{"formula": "Sb2Te3", "case": "sheet", "xc": "r2SCAN+D3(BJ)", "electron affinity [eV]": 4.0}
{"formula": "CsF", "case": "ultrathin sheet", "xc": "r²SCAN", "electron affinity [eV]": 0.3}
{"formula": "Se2Sn", "case": "ultrathin sheet", "xc": "r²SCAN", "electron affinity [eV]": 5.2}
{"formula": "InSe", "case": "sheet, -1.5% biaxial strain in its plane", "xc": "GGA-PBE", "electron affinity [eV]": 4.3}